Calculated properties

At the r2SCAN level, substitutional Cu on the Cd site in CdHg₂MgSe₄ (I4̄2m, No. 121) (site fraction 1/4) shows a substitution energy E_sub of 1.72 eV. At the PET-OMAD-S (machine-learned potential) level, substitutional S on the Te site in rocksalt tin telluride (Fm3̄m, No. 225) (site fraction 1/16) shows a substitution energy E_sub of -0.07 eV. At the HSE06 level, substitutional Pt on the Ge site in chalcopyrite cadmium germanium arsenide (site fraction 1/8) shows a substitution energy E_sub of 1.16 eV. At the r2SCAN+rVV10 level, substitutional W on the Sr site in tetragonal strontium titanate (site fraction 1/8) shows a substitution energy E_sub of 9.17 eV.